Calculated properties

InBeN (Cmce), (001) face, 10.1 Å film by PBEsol -> average nearest-neighbor distance ⟨d_NN⟩ 1.837 Å, distance between the top and bottom atomic planes of the slab 9.473 Å, min. internuclear distance 1.554 Å
Ga4Se3S (P3m1), Ge_Ga defect (site 1 of 4), 1 in 16 by LDA (remark: doubtful: the moment doesn't fit the electron count, so bands are partly filled on this k-mesh) -> net μ_spin per cell 0.556 Bohr magnetons, largest local magnetic moment (spin contribution) 0.103 Bohr magnetons
NiGe (Pmmn), (010) face, 10.1 Å film by PBE -> DOS within ~0.2 eV of E_F 0.410 states/eV per atom
3R-NbSe2, 2D slab, 3 layers by optB86b-vdW -> DOS within ~0.2 eV of E_F 0.871 states/eV per atom
TiSi (Cmmm), (100) face, 9.1 Å film by PBEsol (remark: doubtful) -> DOS within ~0.2 eV of E_F 0.779 states/eV per atom
Cd6MgSeTe6 (Cm) by rSCAN -> calculated largest eigenvalue gap in the neighborhood of the Fermi level 1.212 eV, calculated E_gap (HOMO-LUMO) 1.212 eV
Ge2SiN4 (Cc), neutral V_Ge defect (site 2 of 2), 28-atom cell by PBEsol -> average outward relaxation of the first-neighbor shell around the defect 0.059 Å, maximum atomic displacement in the host lattice 0.166 Å
RuRh2CoAl4 (P4mm) by PBEsol -> second-order elastic constant C33 361.1 GPa, second-order elastic constant C44 126.7 GPa, Hill-averaged Poisson ratio 0.257, longitudinal sound velocity v_l (polycrystalline) 6.922 km s⁻¹, polycrystalline transverse sound velocity 3.958 km s⁻¹, Debye temperature from elastic constants 561.2 K
Sn3SSe5 (P31m) by r2SCAN+D3(BJ) -> atomic volume 25.8 Å³ per atom
InGaAl3As5 (Imm2), (100) face, 4.1 Å film by PBEsol -> γ_surf 0.60 J/m2
Ti3SnS8 (P-3m1), 2D slab, 1 layer by PBE+rVV10L -> work function Φ 6.04 eV
Ga2PSb (R3m), neutral V_Sb defect (site 1 of 2), 32-atom cell by PBE -> average outward relaxation of the first-neighbor shell around the defect -0.280 Å, maximum atomic displacement in the host lattice 0.996 Å
CuPt-ordered InGaSb2 (R3m), (11-20) face, 9.1 Å film by HSEsol -> E_vac − E_VBM 5.01 eV
Sr2AgO4 (I4/mmm), (001) surface, 12.5 Å film by PBE (remark: doubtful) -> γ_surf 0.65 J/m2
MnCoB4 (Pmm2), Ru_Co defect, 1 in 4 by PBE (remark: doubtful: it includes the strain energy of another functional's geometry) -> ΔE_sub -0.20 eV
CdZnO2 (P-4m2), Mg_Zn defect, 1 in 8 by B3LYP -> calculated largest eigenvalue gap in the neighborhood of the Fermi level 1.950 eV, calculated E_gap (HOMO-LUMO) 1.950 eV
SrFI (P4/nmm), 2D slab, 1 layer by SevenNet-0+D3(BJ) (machine-learned potential) -> minimum optical phonon frequency ω_min at the Γ point (imaginary modes negative) 42.67 1/cm
wurtzite MgO (P6_3mc), (11-20) face, 5.0 Å film by PBEsol -> calculated band gap 2.77 eV [expt.: bulk MgO (rock salt, Fm-3m): band gap 7.7 eV]
naquite (FeSi), (001) face, 6.6 Å film by PBEsol (remark: doubtful) -> γ_surf 2.71 J/m2
SrMg2Bi2 (P-3m1) by PET-OMAD-S (machine-learned potential) -> enthalpy of formation -0.62 eV atom⁻¹
MgTiAgTl, (110) slab, about 10 Å thick, with Pb for the outermost Tl by PBE -> average nearest-neighbor distance ⟨d_NN⟩ 2.863 Å, z_max − z_min of the atomic positions 8.309 Å, distance from a substituted site to the nearest host atom in the film 2.900 Å
TaWMo (Fmm2), (100) surface, 6.4 Å film by PBEsol -> average nearest-neighbor distance ⟨d_NN⟩ 2.586 Å, distance between the top and bottom atomic planes of the slab 4.786 Å, min. internuclear distance 2.537 Å
Sc3InAlN5 (Imm2), (010) face, 6.7 Å film by vdW-DF -> calculated band gap 1.03 eV
Ni2GaAs (Pmn2_1), (100) face, 6.9 Å film by LDA -> work function Φ 4.93 eV
CoPdNi4Si12 (Cmmm) by PBEsol -> enthalpy of formation -0.45 eV atom⁻¹
Ta2TiGe2Si4 (C222), (001) surface, 6.7 Å film by PBE -> DOS within ~0.2 eV of E_F 0.917 states/eV per atom
HfTaC2 (R-3m), (11-20) face, 9.5 Å film by PBE -> work function Φ 3.72 eV
1T-SnSSe by LDA -> electron band mass 0.34 m₀
FeB-type HfSi, (100) face, 17.1 Å film by r2SCAN -> average nearest-neighbor distance ⟨d_NN⟩ 2.557 Å, distance between the top and bottom atomic planes of the slab 15.50 Å, min. internuclear distance 2.420 Å
Tl2ScAlF8 (I4/mmm) by SevenNet-0 (machine-learned potential) -> atomic volume 16.7 Å³ per atom
As4Se3S3, 2D slab by WC (remark: doubtful) -> E_vac − E_VBM 5.64 eV
HfZrSn2S8 (Pm), 2D slab, 2 layers by rev-vdW-DF2 -> calculated minimum direct band gap 1.498 eV